{"formula": "P-4m2 InGaAs2(001) [zincblende (100)]/C2/m BiS2(10-1) heterojunction", "xc": "r²SCAN+rVV10 with HSE06 band edges", "band offset VBM(InGaAs2) − VBM(BiS2) [eV]": 0.79}
{"formula": "PdIn on GaAs(001)", "xc": "r2SCAN", "interfacial energy σ [J m-2]": 0.91}